formula & space group & case & theory & result & observed \\
\hline
rhombohedral Cs4BaCl6 & R-3c, #167 & - & r2SCAN & formation energy from the elements -2.4 eV per atom & - \\
tetragonal TiGeSb & P4/nmm, #129 & (113) surface & r2SCAN & E_vac − EF 4.6 eV & - \\
wurtzite-stannite Cu2HgGeS4 & Pmn21, #31 & - & HSE06 & calculated bandgap 1.2 eV & band gap = 1.6 eV (high-temperature orthorhombic) \\
rhombohedral Zr2NiAl3 & R-3m, #166 & (11-20) surface & r2SCAN & γ_surf 2.0 J m⁻² & - \\